DFT results

| compound | symmetry | case | functional | remark | result |
|---|---|---|---|---|---|
| TaN | P-62m | Pt migration by the interstitial mechanism | r2SCAN | - | Bader charge on Pt in the most stable configuration -1.21 e; magnetic moment of the platinum atom in the minimum-energy configuration 0 μ_B; ground-state relaxation volume 22.0 Å3; closest Pt-N contact in the lowest-energy structure 2.15 Å; closest Pt-Ta contact in the lowest-energy structure 2.35 Å |
| RuSi | Pm-3m | Pt migration by the vacancy mechanism, on Si's site, paired with a vacancy of Si | r2SCAN | - | q$_{Bader}$(Pt) at the transition state -1.77 e; transition-state platinum magnetic moment 0 μ_B; defect relaxation volume in the saddle-point configuration 6.6 Å3; shortest Pt-Si interatomic distance at the saddle point 2.27 Å; shortest Pt-Ru interatomic distance at the saddle point 2.59 Å |
| pristine platinum (111) substrate | - | surface Pt atom (bonded to H and 9 Pt, and to Si of the adsorbate; 0.1 Å above the adsorbate-free surface's top heavy atom) beside reacted SiH3(NiPr2) (split into C6H14NSi (on Pt) and 3 × H (on Pt)), adsorbed at a surface density of 0.94 × 10¹⁴ per cm² | r2SCAN on r2SCAN+rVV10 geometries | other products may be lower | Bader charge on Pt in the ground state -0.39 e; Q$_{Bader}$ of Pt (final state, incl. core-hole charge) -0.24 e |
| molybdenum phosphide | P$\bar{6}$m2 | $\mathrm{Pt_{i}}$ diffusion | r2SCAN | - | Bader charge on Pt in the most stable configuration -1.24 e; magnetic moment of the platinum atom in the minimum-energy configuration 0 μ_B; ground-state relaxation volume 23.6 Å3; closest Pt-P contact in the lowest-energy structure 2.16 Å; closest Pt-Mo contact in the lowest-energy structure 2.63 Å |
| hafnium carbide | Fm$\bar{3}$m | $\mathrm{Pt_{i}}$ diffusion | r2SCAN | - | Bader charge on Pt in the most stable configuration -1.26 e; magnetic moment of the platinum atom in the minimum-energy configuration 0 μ_B; ground-state relaxation volume 23.7 Å3; closest Pt-C contact in the lowest-energy structure 2.15 Å; closest Pt-Hf contact in the lowest-energy structure 2.54 Å |
| TiTaN$_2$ | I4$_1$/amd | $\mathrm{Pt_{i}}$ diffusion, chemically ordered alloy | r2SCAN | - | q$_{Bader}$(Pt) at the transition state -0.24 e; transition-state platinum magnetic moment 0 μ_B; defect relaxation volume in the saddle-point configuration 28.5 Å3; shortest Pt-N interatomic distance at the saddle point 1.95 Å; shortest Pt-Ti interatomic distance at the saddle point 2.21 Å; shortest Pt-Ta interatomic distance at the saddle point 2.36 Å |
| Ti2AlC | P63/mmc | Pt on Al's site | r2SCAN | - | Bader charge on Pt -2.36 e; Pt magnetic moment 0 μ_B; V$_{rel}$ -2.3 Å3; closest Pt-Ti contact 2.86 Å; closest Pt-Al contact 2.96 Å |
| zirconium carbide | Fm$\bar{3}$m | $\mathrm{Pt_{i}}$ diffusion | r2SCAN | - | q$_{Bader}$(Pt) at the transition state -0.54 e; transition-state platinum magnetic moment 0 μ_B; defect relaxation volume in the saddle-point configuration 27.2 Å3; shortest Pt-C interatomic distance at the saddle point 1.97 Å; shortest Pt-Zr interatomic distance at the saddle point 2.23 Å |